tin molybdenum selenide (SnMoSe4) (P2/m) by LDA (VWN) -> density of states within about 0.2 eV of the Fermi energy 0.549 states/eV per atom